Calculated properties

indium gallium nitride (InGaN2) (space group R-3m) | WC | hole effective mass (harmonic mean over directions): 0.592 mₑ
magnesium cadmium zinc oxide (Mg2CdZnO4) (space group I4/mmm) | PBE+D3 | hole effective mass (harmonic mean over directions): 0.709 mₑ
zirconium oxide (ZrO2) (space group Pbcn) | PW91 | hole effective mass (harmonic mean over directions): 2.477 mₑ
Ge7Si3 (space group R3m), -0.8% biaxial strain in the (10-10) plane | DFT-PBE | hole effective mass (harmonic mean over directions): 0.077 mₑ | E(ε) − E(0): 1.518 meV per atom | avg. in-plane stress (+ = tension): -1.308 GPa
bronze-phase TiO2, +2.4% biaxial strain in the (001) plane, other dimensions held | DFT (LDA) (remark: doubtful) | hole effective mass (harmonic mean over directions): 4.029 mₑ [experiment: unstrained TiO2 (anatase, I41/amd): hole mass = 0.8 m_e (298 K)]
ScGaN2 (space group P3m1), on the lattice of InGaN2 | DFT-r2SCAN (remark: doubtful) | hole effective mass (harmonic mean over directions): 0.872 mₑ
beta-Lu2Si2O7, -1% biaxial strain in the (010) plane | DFT-PBEsol | hole effective mass (harmonic mean over directions): 2.774 mₑ | E(ε) − E(0): 2.219 meV per atom | avg. in-plane stress (+ = tension): -2.593 GPa
zirconium titanium oxide (ZrTiO4) (space group Pc), -3.6% biaxial strain in the (010) plane, other dimensions held | DFT (LDA) (remark: doubtful) | hole effective mass (harmonic mean over directions): 1.964 mₑ
Al2AsSb (space group R3m) | PBE+D3(BJ) | hole effective mass (harmonic mean over directions): 0.203 mₑ | arithmetic mean of the Voigt and Reuss shear moduli: 34.92 GPa | E_VRH: 87.88 GPa | C11: 112.7 GPa | C12: 36.58 GPa
magnesium zirconium oxide (Mg3Zr2O7) (space group I4/mmm) | DFT-PBEsol | hole effective mass (harmonic mean over directions): 1.877 mₑ
cesium sodium chloride (Cs3Na2Cl5) (space group P4/mmm) | DFT (LDA) (remark: doubtful) | hole effective mass (harmonic mean over directions): 1.596 mₑ
lutetium gallium oxide (Lu3GaO6) (space group R3), on the lattice of In3GaO6 | DFT-PBE (remark: doubtful) | hole effective mass (harmonic mean over directions): 2.422 mₑ
wurtzite CdSe (space group P63mc) | DFT-PBE | hole effective mass (harmonic mean over directions): 0.180 mₑ | arithmetic mean of the Voigt and Reuss shear moduli: 14.91 GPa | E_VRH: 40.32 GPa | C11: 66.55 GPa | C12: 37.95 GPa [experiment: hole mass = 0.6 m_e, shear modulus = 15 GPa (polycrystal, 298 K), Young's modulus = 50 GPa, C11 = 74.1 GPa (hexagonal, single crystal, 298 K), C12 = 45.2 GPa (hexagonal, point group 6mm, single crystal)]
hafnium zirconium titanium oxide (Hf2ZrTiO8) (space group C222), +4.5% biaxial strain in the (001) plane, other dimensions held | DFT-PBEsol (remark: doubtful) | hole effective mass (harmonic mean over directions): 1.924 mₑ
Ge3ZrSn2O9 (space group P-3m1) | AM05 | hole effective mass (harmonic mean over directions): 1.788 mₑ
GeSc2Te4 (space group Cccm) | TPSS (remark: doubtful: the gap is so narrow that the bands may be inverted) | hole effective mass (harmonic mean over directions): 0.286 mₑ